PBEsol predicts that tetragonal LiYO2 [I41/amd] (remark: doubtful) has a lowest optical-branch frequency at the BZ center (negative for an imaginary mode) of 50.64 cm-1.